First-principles data

Ge(111) with top-site H termination (one H per top Ge atom) and 7.2 Br per nm² substituted for H, removal of one surface atom as GeBr2(g), 1.25 nm² cell
functional: RPBE//r2SCAN+rVV10
remark: not checked against measurements; an upper bound
E_removal (easiest site found, any ligands from the surface): 1.39 eV